Calculated properties

titanium disilicide in Fddd, No. 70, C54 phase, b < a < c, (001)[100] shear, all other stress components relaxed | r²SCAN | shear modulus G at small strain: 79 GPa
boron nitride in F-43m, No. 216, sheared along [11-2] on (111), cell otherwise free to relax | r²SCAN | shear modulus G at small strain: 361 GPa